(110)-oriented ScAgZn2 surface [Fm-3m, No. 225], 4.5 Å film
functional: LDA
remark: doubtful: it includes the strain energy of another functional's geometry
surface energy per unit area: 1.54 J/m^2